First-principles data

1. SiO2 on the Si3N4 substrate, N atom (bonded to 2 Si at 1.66 to 1.70 Å and 1 As at 2.04 Å; bonded to the added As; 1.8 Å into the amorphous Si3N4 from the interface) at a Si dangling bond (backed by two N and one O) with As in place of the Si (charge 0; 0.4 Å into the amorphous Si3N4 from the interface) in a stack: HSE06 ΔSCF (remark: atoms' shifts narrowly missed their lab check; one small model of the interface) EB(N 1s, with defect) − EB(N 1s, same atom without defect) -0.31 eV